formula	space group	case	theory	calculated VBM–CBM gap [eV]
rhombohedral Ga3AlAs3Sb	R3m, rhombohedral	+1.2% shear strain between [0001] and [1-100]	DFT-HSE06	0.67